| Compound | Symmetry | System | Functional | Remark | Result |
|---|---|---|---|---|---|
| FeAlSr<sub>2</sub>O<sub>6</sub> | P4/mmm, No. 123 | - | rVV10 | - | net magnetization 0.33 μ_B/atom |
| NiMo2 | Fm-3m | - | DFT-PBEsol | - | formation energy from the elements 0.72 eV per atom |
| Sn5Ge3O8 | Cm | at 0.5 GPa | rev-vdW-DF2 | doubtful: the cell's symmetry or starting geometry may have kept it from a lower structure | calculated direct gap E<sub>g</sub>,dir 1.633 eV |
| Ga<sub>2</sub>In<sub>3</sub>P<sub>4</sub>As | R3m, No. 160 | at 8 GPa | MACE-MPA-0 (machine-learned potential) | - | cell volume per atom 22.6 Å³ per atom |